Relaxed structures from a DFT study of Ni(tmeda)Cl adsorbed on Al-terminated Ni2Al3(10-11)

They can include metastable forms and reference structures, such as a clean host or a free molecule. Learned potentials proposed many of the starting structures, and made any amorphous part.

A slab (Al96C6ClH16N2Ni49), relaxed in rev-vdW-DF2 with the first 80 atoms held:
170
Lattice="14.4624 0 0 -5.5086 13.3723 0 0 0 27.5" pbc="T T F"
Al 3.022 0.398 6
Al 11.372 2.069 6
Al 5.26 3.741 6
Al -0.852 5.412 6
Al 7.498 7.084 6
Al 1.386 8.755 6
Al 9.737 10.427 6
Al 3.625 12.099 6
Al 5.679 1.039 6.107
Al 8.526 1.554 6.054
Al -0.432 2.711 6.107
Al 2.414 3.226 6.054
Al 7.918 4.382 6.107
Al 10.764 4.897 6.054
Al 1.806 6.054 6.107
Al 4.652 6.569 6.054
Al 10.156 7.725 6.107
Al -1.46 8.24 6.054
Al 4.044 9.397 6.107
Al 6.891 9.912 6.054
Al -2.068 11.068 6.107
Al 0.779 11.583 6.054
Al 6.283 12.74 6.107
Al -5.333 13.255 6.054
Ni 1.365 1.507 7.418
Ni 9.716 3.178 7.418
Ni 3.604 4.85 7.418
Ni -2.508 6.521 7.418
Ni 5.842 8.193 7.418
Ni -0.27 9.864 7.418
Ni 8.081 11.536 7.418
Ni 1.969 13.207 7.418
Ni 10.133 0.478 7.528
Ni 4.022 2.149 7.528
Ni 12.372 3.821 7.528
Ni 6.26 5.492 7.528
Ni 0.148 7.164 7.528
Ni 8.498 8.835 7.528
Ni 2.386 10.507 7.528
Ni -3.725 12.178 7.528
Al 5.819 0.945 8.839
Al -0.292 2.617 8.839
Al 8.058 4.288 8.839
Al 1.946 5.96 8.839
Al 10.296 7.631 8.839
Al 4.184 9.303 8.839
Al -1.928 10.974 8.839
Al 6.423 12.646 8.839
Al 2.973 0.43 8.892
Al 8.477 1.587 8.946
Al 11.324 2.102 8.892
Al 2.365 3.258 8.946
Al 5.212 3.773 8.892
Al 10.716 4.929 8.946
Al -0.9 5.445 8.892
Al 4.604 6.601 8.946
Al 7.45 7.116 8.892
Al -1.508 8.273 8.946
Al 1.338 8.788 8.892
Al 6.843 9.944 8.946
Al 9.689 10.459 8.892
Al 0.73 11.616 8.946
Al 3.577 12.131 8.892
Al -5.381 13.287 8.946
Ni 10.275 0.383 10.257
Ni 4.163 2.054 10.257
Ni 12.514 3.726 10.257
Ni 6.402 5.397 10.257
Ni 0.29 7.069 10.257
Ni 8.64 8.74 10.257
Ni 2.529 10.412 10.257
Ni -3.583 12.083 10.257
Ni 12.932 1.025 10.366
Ni 6.82 2.696 10.366
Ni 0.708 4.368 10.366
Ni 9.058 6.04 10.366
Ni 2.946 7.711 10.366
Ni -3.166 9.383 10.366
Ni 5.185 11.054 10.366
Ni -0.927 12.726 10.366
Al 8.606 1.498 11.65
Al 2.495 3.17 11.647
Al 10.847 4.841 11.637
Al 4.738 6.523 11.647
Al -1.373 8.181 11.647
Al 0.86 11.531 11.648
Al -5.257 13.196 11.647
Al 5.792 0.963 11.72
Al -0.318 2.634 11.721
Al 8.031 4.303 11.715
Al 1.918 5.978 11.724
Al 10.252 7.661 11.737
Al 4.163 9.317 11.71
Al 6.988 9.842 11.692
Al -1.949 10.993 11.711
Al 6.398 12.663 11.713
Al 2.936 0.452 11.784
Al 11.286 2.125 11.776
Al 5.176 3.8 11.779
Al -0.932 5.464 11.779
Al 7.411 7.129 11.797
Al 1.302 8.815 11.774
Al 9.655 10.494 11.779
Al 3.536 12.157 11.773
Ni 13.106 0.915 13.195
Ni 6.995 2.587 13.207
Ni 0.891 4.246 13.205
Ni 9.244 5.92 13.179
Ni 3.114 7.592 13.194
Ni -2.992 9.265 13.166
Ni 5.351 10.942 13.195
Ni -0.757 12.602 13.212
Ni 1.275 1.549 13.292
Ni 9.627 3.229 13.271
Ni 3.532 4.913 13.288
Ni -2.576 6.569 13.279
Ni 5.761 8.274 13.273
Ni -0.355 9.925 13.272
Ni 7.972 11.578 13.265
Ni 1.881 13.265 13.277
Al 8.772 1.387 14.443
Al 2.698 3.034 14.422
Al 11.037 4.704 14.411
Al 4.956 6.42 14.424
Al -1.222 8.09 14.447
Al 1.046 11.403 14.434
Al -5.079 13.024 14.421
Al 3.023 0.363 14.503
Al 5.595 1.095 14.472
Al 11.379 2.045 14.487
Al -0.504 2.757 14.482
Al 5.293 3.752 14.494
Al 7.853 4.474 14.471
Al -0.816 5.413 14.495
Al 1.76 6.088 14.493
Al 7.572 7.172 14.513
Al 10.18 7.715 14.526
Al 1.39 8.732 14.482
Al 3.971 9.433 14.469
Al 9.667 10.313 14.475
Al -2.185 11.095 14.466
Al 3.645 12.096 14.483
Al 6.239 12.779 14.48
Al 6.999 9.836 14.65
Ni 8.691 8.695 16.046
Cl 6.808 10.002 16.917
H 10.795 6.591 17.062
H 9.958 10.629 17.234
H 9.154 5.995 17.452
H -3.015 8.678 17.592
C 9.972 6.646 17.79
N 9.48 8.039 17.898
H 8.559 12.262 17.871
C -4.076 10.404 18.229
H -3.074 10.904 18.247
C 10.63 8.901 18.298
H 7.581 7.438 18.61
H -4.524 13.014 18.746
H 10.341 6.287 18.77
C 9.08 12.31 18.839
C 8.429 8.049 18.948
H 8.103 9.077 19.131
N 9.499 10.971 19.234
H -3.486 8.589 19.304
H 8.382 12.715 19.586
H 8.834 7.62 19.885
C -4.367 10.98 20.561
H -3.433 11.588 20.601
H 10.339 9.959 20.885
H 9.38 11.4 21.282

A slab (Al96C6ClH16N2Ni49), relaxed in rev-vdW-DF2 with the first 80 atoms held:
170
Lattice="14.4624 0 0 -5.5086 13.3723 0 0 0 27.5" pbc="T T F"
Al 3.022 0.398 6
Al 11.372 2.069 6
Al 5.26 3.741 6
Al -0.852 5.412 6
Al 7.498 7.084 6
Al 1.386 8.755 6
Al 9.737 10.427 6
Al 3.625 12.099 6
Al 5.679 1.039 6.107
Al 8.526 1.554 6.054
Al -0.432 2.711 6.107
Al 2.414 3.226 6.054
Al 7.918 4.382 6.107
Al 10.764 4.897 6.054
Al 1.806 6.054 6.107
Al 4.652 6.569 6.054
Al 10.156 7.725 6.107
Al -1.46 8.24 6.054
Al 4.044 9.397 6.107
Al 6.891 9.912 6.054
Al -2.068 11.068 6.107
Al 0.779 11.583 6.054
Al 6.283 12.74 6.107
Al -5.333 13.255 6.054
Ni 1.365 1.507 7.418
Ni 9.716 3.178 7.418
Ni 3.604 4.85 7.418
Ni -2.508 6.521 7.418
Ni 5.842 8.193 7.418
Ni -0.27 9.864 7.418
Ni 8.081 11.536 7.418
Ni 1.969 13.207 7.418
Ni 10.133 0.478 7.528
Ni 4.022 2.149 7.528
Ni 12.372 3.821 7.528
Ni 6.26 5.492 7.528
Ni 0.148 7.164 7.528
Ni 8.498 8.835 7.528
Ni 2.386 10.507 7.528
Ni -3.725 12.178 7.528
Al 5.819 0.945 8.839
Al -0.292 2.617 8.839
Al 8.058 4.288 8.839
Al 1.946 5.96 8.839
Al 10.296 7.631 8.839
Al 4.184 9.303 8.839
Al -1.928 10.974 8.839
Al 6.423 12.646 8.839
Al 2.973 0.43 8.892
Al 8.477 1.587 8.946
Al 11.324 2.102 8.892
Al 2.365 3.258 8.946
Al 5.212 3.773 8.892
Al 10.716 4.929 8.946
Al -0.9 5.445 8.892
Al 4.604 6.601 8.946
Al 7.45 7.116 8.892
Al -1.508 8.273 8.946
Al 1.338 8.788 8.892
Al 6.843 9.944 8.946
Al 9.689 10.459 8.892
Al 0.73 11.616 8.946
Al 3.577 12.131 8.892
Al -5.381 13.287 8.946
Ni 10.275 0.383 10.257
Ni 4.163 2.054 10.257
Ni 12.514 3.726 10.257
Ni 6.402 5.397 10.257
Ni 0.29 7.069 10.257
Ni 8.64 8.74 10.257
Ni 2.529 10.412 10.257
Ni -3.583 12.083 10.257
Ni 12.932 1.025 10.366
Ni 6.82 2.696 10.366
Ni 0.708 4.368 10.366
Ni 9.058 6.04 10.366
Ni 2.946 7.711 10.366
Ni -3.166 9.383 10.366
Ni 5.185 11.054 10.366
Ni -0.927 12.726 10.366
Al 8.614 1.504 11.638
Al 2.499 3.183 11.645
Al 10.847 4.836 11.646
Al -1.377 8.188 11.646
Al 6.961 9.852 11.64
Al 0.859 11.524 11.647
Al -5.246 13.198 11.649
Al 5.813 0.949 11.687
Al -0.315 2.636 11.722
Al 1.928 5.97 11.71
Al 4.753 6.5 11.698
Al 10.284 7.64 11.698
Al 4.163 9.318 11.714
Al -1.962 10.996 11.725
Al 6.398 12.661 11.718
Al 2.943 0.461 11.785
Al 11.298 2.119 11.778
Al 5.17 3.789 11.788
Al 7.999 4.328 11.759
Al -0.936 5.473 11.777
Al 7.416 7.15 11.784
Al 1.298 8.814 11.77
Al 9.649 10.476 11.786
Al 3.537 12.155 11.776
Ni 13.113 0.905 13.193
Ni 7.01 2.587 13.183
Ni 0.884 4.244 13.205
Ni 9.226 5.911 13.183
Ni 3.104 7.604 13.182
Ni -2.998 9.262 13.203
Ni 5.362 10.942 13.199
Ni -0.757 12.616 13.198
Ni 1.298 1.573 13.29
Ni 9.662 3.218 13.267
Ni 3.54 4.945 13.289
Ni -2.597 6.585 13.277
Ni 5.728 8.216 13.295
Ni -0.356 9.921 13.272
Ni 7.991 11.578 13.288
Ni 1.873 13.264 13.274
Al 5.547 1.17 14.391
Al 8.798 1.366 14.411
Al 2.775 3.051 14.401
Al 11.015 4.738 14.439
Al 9.996 7.787 14.419
Al -1.199 8.066 14.434
Al 7.184 9.654 14.386
Al 1.025 11.417 14.438
Al -5.085 13.088 14.435
Al 3.023 0.367 14.51
Al 11.411 2.061 14.498
Al -0.482 2.746 14.489
Al 5.391 3.906 14.492
Al -0.843 5.396 14.484
Al 1.733 6.093 14.465
Al 7.391 6.905 14.483
Al 1.402 8.752 14.478
Al 3.989 9.444 14.473
Al 9.761 10.429 14.509
Al -2.123 11.103 14.491
Al 3.631 12.081 14.486
Al 6.214 12.786 14.478
Al 8.007 4.325 14.595
Al 4.718 6.521 14.706
Ni 6.544 5.319 16.182
H 6.329 1.965 16.782
Cl 4.26 6.7 16.919
H 9.445 6.734 16.982
H 7.842 8.382 17.028
H 7.934 2.556 17.295
H 4.347 3.194 17.29
C 6.881 2.453 17.599
H 9.209 5.122 17.681
C 8.995 6.189 17.825
N 7.542 6.449 17.834
H 6.27 8.141 17.849
N 6.296 3.779 17.863
C 7.341 7.913 17.887
C 4.862 3.594 18.175
H 4.401 4.551 18.437
H 6.82 1.807 18.497
H 9.464 6.539 18.766
H 7.778 8.327 18.817
H 4.743 2.879 19.014
H 8.043 4.035 19.002
C 6.993 4.359 19.035
C 6.918 5.867 19.045
H 5.872 6.206 19.071
H 6.566 3.953 19.973
H 7.423 6.257 19.953

A slab (Al96C6ClH16N2Ni49), relaxed in rev-vdW-DF2 with the first 80 atoms held:
170
Lattice="14.4624 0 0 -5.5086 13.3723 0 0 0 27.5" pbc="T T F"
Al 3.022 0.398 6
Al 11.372 2.069 6
Al 5.26 3.741 6
Al -0.852 5.412 6
Al 7.498 7.084 6
Al 1.386 8.755 6
Al 9.737 10.427 6
Al 3.625 12.099 6
Al 5.679 1.039 6.108
Al 8.526 1.554 6.054
Al -0.432 2.711 6.108
Al 2.414 3.226 6.054
Al 7.918 4.382 6.108
Al 10.764 4.897 6.054
Al 1.806 6.054 6.108
Al 4.652 6.569 6.054
Al 10.156 7.725 6.108
Al -1.46 8.24 6.054
Al 4.044 9.397 6.108
Al 6.891 9.912 6.054
Al -2.068 11.068 6.108
Al 0.779 11.583 6.054
Al 6.283 12.74 6.108
Al -5.333 13.255 6.054
Ni 1.365 1.507 7.418
Ni 9.716 3.178 7.418
Ni 3.604 4.85 7.418
Ni -2.508 6.521 7.418
Ni 5.842 8.193 7.418
Ni -0.27 9.864 7.418
Ni 8.081 11.536 7.418
Ni 1.969 13.207 7.418
Ni 10.133 0.478 7.528
Ni 4.022 2.149 7.528
Ni 12.372 3.821 7.528
Ni 6.26 5.492 7.528
Ni 0.148 7.164 7.528
Ni 8.498 8.835 7.528
Ni 2.386 10.507 7.528
Ni -3.725 12.178 7.528
Al 5.819 0.945 8.839
Al -0.292 2.617 8.839
Al 8.058 4.288 8.839
Al 1.946 5.96 8.839
Al 10.296 7.631 8.839
Al 4.184 9.303 8.839
Al -1.928 10.974 8.839
Al 6.423 12.646 8.839
Al 2.973 0.43 8.892
Al 8.477 1.587 8.946
Al 11.324 2.102 8.892
Al 2.365 3.258 8.946
Al 5.212 3.773 8.892
Al 10.716 4.929 8.946
Al -0.9 5.445 8.892
Al 4.604 6.601 8.946
Al 7.45 7.116 8.892
Al -1.508 8.273 8.946
Al 1.338 8.788 8.892
Al 6.843 9.944 8.946
Al 9.689 10.459 8.892
Al 0.73 11.616 8.946
Al 3.577 12.131 8.892
Al -5.381 13.287 8.946
Ni 10.275 0.383 10.257
Ni 4.163 2.054 10.257
Ni 12.514 3.726 10.257
Ni 6.402 5.397 10.257
Ni 0.29 7.069 10.257
Ni 8.64 8.74 10.257
Ni 2.529 10.412 10.257
Ni -3.583 12.083 10.257
Ni 12.932 1.025 10.366
Ni 6.82 2.696 10.366
Ni 0.708 4.368 10.366
Ni 9.058 6.04 10.366
Ni 2.946 7.711 10.366
Ni -3.166 9.383 10.366
Ni 5.185 11.054 10.366
Ni -0.927 12.726 10.366
Al 8.614 1.502 11.637
Al 2.49 3.16 11.642
Al 4.733 6.515 11.642
Al -1.379 8.189 11.624
Al 6.979 9.862 11.638
Al 5.804 0.958 11.704
Al -0.319 2.63 11.735
Al 8.035 4.305 11.711
Al 10.85 4.836 11.65
Al 1.925 5.977 11.707
Al 10.268 7.646 11.712
Al 4.153 9.321 11.722
Al -1.959 10.998 11.728
Al 0.859 11.525 11.665
Al 6.405 12.661 11.708
Al -5.24 13.195 11.665
Al 2.943 0.449 11.817
Al 11.291 2.123 11.779
Al 5.176 3.797 11.785
Al -0.935 5.468 11.771
Al 7.415 7.142 11.775
Al 1.303 8.811 11.781
Al 9.667 10.479 11.822
Al 3.54 12.156 11.77
Ni 13.116 0.901 13.216
Ni 7.015 2.579 13.186
Ni 0.878 4.26 13.179
Ni 9.221 5.926 13.187
Ni 3.127 7.595 13.205
Ni -2.978 9.249 13.182
Ni 5.35 10.935 13.177
Ni -0.78 12.631 13.229
Ni 1.302 1.536 13.303
Ni 9.637 3.237 13.278
Ni 3.512 4.918 13.268
Ni -2.592 6.56 13.261
Ni 5.766 8.238 13.273
Ni -0.349 9.924 13.286
Ni 7.99 11.59 13.261
Ni 1.896 13.262 13.262
Al 5.638 1.086 14.444
Al 8.831 1.354 14.411
Al 2.655 3.066 14.411
Al 4.938 6.367 14.422
Al -1.131 8.007 14.361
Al 7.144 9.752 14.413
Al 11.427 2.099 14.49
Al -0.423 2.714 14.518
Al 5.248 3.686 14.501
Al 7.826 4.433 14.468
Al 10.978 4.752 14.455
Al -0.868 5.337 14.483
Al 1.7 6.123 14.454
Al 7.53 7.088 14.496
Al 10.112 7.761 14.468
Al 1.441 8.795 14.497
Al 4.023 9.419 14.498
Al -2.135 11.089 14.483
Al 0.984 11.459 14.471
Al 3.618 12.05 14.481
Al 6.191 12.791 14.454
Al -5.081 13.052 14.476
Al 9.756 10.399 14.585
Al 3.015 0.377 14.651
Ni -3.677 11.934 16.156
H -1.652 9.138 16.739
H 7.526 11.676 16.836
H 13.671 0.523 16.962
Cl 3.13 0.609 16.957
H -3.376 8.776 17.053
H -0.695 11.222 17.412
C -2.462 9.213 17.482
H 8.456 10.356 17.563
C 8.146 11.4 17.701
C 14.311 0.318 17.833
H 0.689 1.022 17.836
N -2.685 10.628 17.818
N 9.312 12.303 17.761
C -1.391 11.19 18.263
H -2.158 8.635 18.377
H 7.534 11.49 18.62
H -1.519 12.212 18.631
H 13.702 0.459 18.748
H 10.054 9.893 18.761
C -3.67 10.692 18.922
C -4.362 12.035 18.987
H -0.957 10.557 19.062
H -3.625 12.845 19.089
H -3.175 10.476 19.89
H 9.436 12.069 19.875

A slab (Al96C6ClH16N2Ni49), relaxed in rev-vdW-DF2 with the first 80 atoms held:
170
Lattice="14.4624 0 0 -5.5086 13.3723 0 0 0 27.5" pbc="T T F"
Al 3.022 0.398 6
Al 11.372 2.069 6
Al 5.26 3.741 6
Al -0.852 5.412 6
Al 7.498 7.084 6
Al 1.386 8.755 6
Al 9.737 10.427 6
Al 3.625 12.099 6
Al 5.679 1.039 6.108
Al 8.526 1.554 6.054
Al -0.432 2.711 6.108
Al 2.414 3.226 6.054
Al 7.918 4.382 6.108
Al 10.764 4.897 6.054
Al 1.806 6.054 6.108
Al 4.652 6.569 6.054
Al 10.156 7.725 6.108
Al -1.46 8.24 6.054
Al 4.044 9.397 6.108
Al 6.891 9.912 6.054
Al -2.068 11.068 6.108
Al 0.779 11.583 6.054
Al 6.283 12.74 6.108
Al -5.333 13.255 6.054
Ni 1.365 1.507 7.418
Ni 9.716 3.178 7.418
Ni 3.604 4.85 7.418
Ni -2.508 6.521 7.418
Ni 5.842 8.193 7.418
Ni -0.27 9.864 7.418
Ni 8.081 11.536 7.418
Ni 1.969 13.207 7.418
Ni 10.133 0.478 7.528
Ni 4.022 2.149 7.528
Ni 12.372 3.821 7.528
Ni 6.26 5.492 7.528
Ni 0.148 7.164 7.528
Ni 8.498 8.835 7.528
Ni 2.386 10.507 7.528
Ni -3.725 12.178 7.528
Al 5.819 0.945 8.839
Al -0.292 2.617 8.839
Al 8.058 4.288 8.839
Al 1.946 5.96 8.839
Al 10.296 7.631 8.839
Al 4.184 9.303 8.839
Al -1.928 10.974 8.839
Al 6.423 12.646 8.839
Al 2.973 0.43 8.892
Al 8.477 1.587 8.946
Al 11.324 2.102 8.892
Al 2.365 3.258 8.946
Al 5.212 3.773 8.892
Al 10.716 4.929 8.946
Al -0.9 5.445 8.892
Al 4.604 6.601 8.946
Al 7.45 7.116 8.892
Al -1.508 8.273 8.946
Al 1.338 8.788 8.892
Al 6.843 9.944 8.946
Al 9.689 10.459 8.892
Al 0.73 11.616 8.946
Al 3.577 12.131 8.892
Al -5.381 13.287 8.946
Ni 10.275 0.383 10.257
Ni 4.163 2.054 10.257
Ni 12.514 3.726 10.257
Ni 6.402 5.397 10.257
Ni 0.29 7.069 10.257
Ni 8.64 8.74 10.257
Ni 2.529 10.412 10.257
Ni -3.583 12.083 10.257
Ni 12.932 1.025 10.366
Ni 6.82 2.696 10.366
Ni 0.708 4.368 10.366
Ni 9.058 6.04 10.366
Ni 2.946 7.711 10.366
Ni -3.166 9.383 10.366
Ni 5.185 11.054 10.366
Ni -0.927 12.726 10.366
Al 2.495 3.164 11.639
Al 10.846 4.835 11.636
Al 4.733 6.514 11.642
Al 6.98 9.866 11.642
Al 0.858 11.528 11.634
Al 5.796 0.965 11.71
Al 8.615 1.498 11.651
Al -0.304 2.62 11.691
Al 8.034 4.303 11.711
Al 1.917 5.983 11.722
Al 10.28 7.64 11.703
Al -1.377 8.188 11.659
Al 4.161 9.316 11.707
Al -1.957 10.994 11.722
Al 6.397 12.667 11.741
Al -5.244 13.188 11.669
Al 2.944 0.445 11.82
Al 11.293 2.124 11.78
Al 5.174 3.797 11.776
Al -0.938 5.467 11.771
Al 7.415 7.139 11.785
Al 1.303 8.813 11.78
Al 9.66 10.479 11.817
Al 3.54 12.154 11.77
Ni 13.114 0.9 13.219
Ni 6.985 2.59 13.185
Ni 0.88 4.263 13.177
Ni 9.243 5.9 13.187
Ni 3.122 7.59 13.205
Ni -3.019 9.284 13.232
Ni 5.352 10.938 13.182
Ni -0.739 12.61 13.19
Ni 1.272 1.572 13.253
Ni 9.63 3.227 13.278
Ni 3.532 4.903 13.272
Ni -2.587 6.564 13.259
Ni 5.745 8.251 13.268
Ni -0.355 9.92 13.285
Ni 8.029 11.58 13.301
Ni 1.897 13.268 13.262
Al -0.543 2.794 14.414
Al 2.651 3.054 14.412
Al 11.076 4.68 14.408
Al 4.947 6.381 14.421
Al 10.097 7.745 14.439
Al 7.133 9.746 14.412
Al 1.103 11.378 14.388
Al 5.624 1.072 14.467
Al 8.729 1.414 14.459
Al 11.351 1.99 14.492
Al 5.265 3.711 14.497
Al 7.834 4.446 14.468
Al -0.806 5.446 14.485
Al 1.778 6.068 14.498
Al 7.546 7.113 14.5
Al -1.259 8.093 14.454
Al 1.374 8.699 14.495
Al 3.943 9.468 14.455
Al -2.121 11.137 14.47
Al 3.688 12.143 14.479
Al 6.293 12.722 14.536
Al -5.061 13.1 14.488
Al 3.038 0.402 14.585
Al 9.755 10.44 14.65
Ni -3.48 12.227 16.162
H 0.215 1.729 16.786
H -0.187 12.276 16.8
H -0.928 10.087 16.921
Cl 9.645 10.184 16.953
H 1.95 1.984 17.117
H 8.085 13.062 17.431
H 4.471 0.258 17.549
C 1.012 1.587 17.532
C -0.779 12.573 17.679
N 1.158 0.153 17.834
H -2.413 9.653 17.822
C -1.54 10.316 17.807
N -1.984 11.726 17.752
C 8.789 13.028 18.275
H 0.738 2.156 18.442
H 8.86 11.99 18.613
H -0.154 12.447 18.586
H -0.922 10.141 18.709
H 2.916 0.786 18.791
C 2.139 0.023 18.94
C -2.745 12.02 18.988
H 13.909 0.291 19.096
H -3.518 11.245 19.091
H 1.65 0.25 19.908
H -2.074 11.948 19.87

A slab (Al96C6ClH16N2Ni49), relaxed in rev-vdW-DF2 with the first 80 atoms held:
170
Lattice="14.4624 0 0 -5.5086 13.3723 0 0 0 27.5" pbc="T T F"
Al 3.022 0.398 6
Al 11.372 2.069 6
Al 5.26 3.741 6
Al -0.852 5.412 6
Al 7.498 7.084 6
Al 1.386 8.755 6
Al 9.737 10.427 6
Al 3.625 12.099 6
Al 5.679 1.039 6.107
Al 8.526 1.554 6.054
Al -0.432 2.711 6.107
Al 2.414 3.226 6.054
Al 7.918 4.382 6.107
Al 10.764 4.897 6.054
Al 1.806 6.054 6.107
Al 4.652 6.569 6.054
Al 10.156 7.725 6.107
Al -1.46 8.24 6.054
Al 4.044 9.397 6.107
Al 6.891 9.912 6.054
Al -2.068 11.068 6.107
Al 0.779 11.583 6.054
Al 6.283 12.74 6.107
Al -5.333 13.255 6.054
Ni 1.365 1.507 7.418
Ni 9.716 3.178 7.418
Ni 3.604 4.85 7.418
Ni -2.508 6.521 7.418
Ni 5.842 8.193 7.418
Ni -0.27 9.864 7.418
Ni 8.081 11.536 7.418
Ni 1.969 13.207 7.418
Ni 10.133 0.478 7.528
Ni 4.022 2.149 7.528
Ni 12.372 3.821 7.528
Ni 6.26 5.492 7.528
Ni 0.148 7.164 7.528
Ni 8.498 8.835 7.528
Ni 2.386 10.507 7.528
Ni -3.725 12.178 7.528
Al 5.819 0.945 8.839
Al -0.292 2.617 8.839
Al 8.058 4.288 8.839
Al 1.946 5.96 8.839
Al 10.296 7.631 8.839
Al 4.184 9.303 8.839
Al -1.928 10.974 8.839
Al 6.423 12.646 8.839
Al 2.973 0.43 8.892
Al 8.477 1.587 8.946
Al 11.324 2.102 8.892
Al 2.365 3.258 8.946
Al 5.212 3.773 8.892
Al 10.716 4.929 8.946
Al -0.9 5.445 8.892
Al 4.604 6.601 8.946
Al 7.45 7.116 8.892
Al -1.508 8.273 8.946
Al 1.338 8.788 8.892
Al 6.843 9.944 8.946
Al 9.689 10.459 8.892
Al 0.73 11.616 8.946
Al 3.577 12.131 8.892
Al -5.381 13.287 8.946
Ni 10.275 0.383 10.257
Ni 4.163 2.054 10.257
Ni 12.514 3.726 10.257
Ni 6.402 5.397 10.257
Ni 0.29 7.069 10.257
Ni 8.64 8.74 10.257
Ni 2.529 10.412 10.257
Ni -3.583 12.083 10.257
Ni 12.932 1.025 10.366
Ni 6.82 2.696 10.366
Ni 0.708 4.368 10.366
Ni 9.058 6.04 10.366
Ni 2.946 7.711 10.366
Ni -3.166 9.383 10.366
Ni 5.185 11.054 10.366
Ni -0.927 12.726 10.366
Al 8.605 1.497 11.646
Al 2.499 3.167 11.649
Al 10.853 4.844 11.645
Al 4.735 6.527 11.641
Al -1.38 8.177 11.637
Al 0.864 11.532 11.647
Al -5.261 13.192 11.645
Al 5.786 0.969 11.725
Al -0.319 2.63 11.722
Al 8.046 4.296 11.697
Al 1.923 5.977 11.718
Al 4.163 9.317 11.716
Al 6.992 9.845 11.698
Al -1.933 10.979 11.687
Al 6.407 12.658 11.711
Al 2.933 0.446 11.785
Al 11.284 2.124 11.776
Al 5.181 3.804 11.786
Al -0.926 5.461 11.778
Al 7.406 7.135 11.784
Al 10.238 7.67 11.758
Al 1.3 8.815 11.776
Al 9.658 10.492 11.789
Al 3.538 12.158 11.771
Ni 13.114 0.908 13.205
Ni 6.995 2.587 13.203
Ni 0.888 4.246 13.193
Ni 9.242 5.932 13.182
Ni 3.118 7.589 13.199
Ni -2.99 9.248 13.183
Ni 5.345 10.948 13.184
Ni -0.761 12.61 13.198
Ni 1.278 1.543 13.29
Ni 9.623 3.235 13.276
Ni 3.53 4.917 13.288
Ni -2.565 6.556 13.267
Ni 5.778 8.289 13.295
Ni -0.358 9.931 13.273
Ni 7.97 11.558 13.289
Ni 1.884 13.265 13.273
Al 8.786 1.38 14.434
Al 2.663 3.06 14.435
Al 7.8 4.507 14.417
Al 11.008 4.725 14.438
Al 5.002 6.395 14.387
Al -1.179 8.058 14.408
Al -2.238 11.14 14.39
Al 1.026 11.419 14.438
Al -5.034 12.987 14.402
Al 3.051 0.408 14.509
Al 5.627 1.077 14.491
Al 11.39 2.067 14.484
Al -0.485 2.742 14.489
Al 5.267 3.718 14.509
Al -0.829 5.378 14.498
Al 1.737 6.101 14.478
Al 7.624 7.249 14.483
Al 1.406 8.758 14.486
Al 3.982 9.429 14.475
Al 9.637 10.244 14.493
Al 3.634 12.084 14.48
Al 6.22 12.792 14.466
Al 10.243 7.664 14.594
Al 6.963 9.867 14.703
Ni 8.77 8.637 16.182
H -2.654 10.099 16.772
Cl 6.665 10.205 16.926
H 8.568 5.402 16.963
H 6.439 6.268 17.033
H -2.589 8.384 17.267
H -4.537 11.462 17.312
C -2.89 9.395 17.584
H 9.979 6.222 17.652
C 8.912 6.019 17.806
N 8.124 7.267 17.832
C 6.693 6.901 17.896
H 6.078 7.808 17.872
N 10.127 9.431 17.861
C 9.759 10.825 18.192
H -2.306 9.686 18.479
H 8.701 10.886 18.466
H 8.775 5.446 18.745
H 6.484 6.332 18.823
H 10.561 7.704 18.975
C 8.44 8.055 19.045
C 9.865 8.553 19.026
H -4.078 11.197 19.029
H 7.732 8.895 19.085
H 8.278 7.433 19.951
H 10.091 9.091 19.968
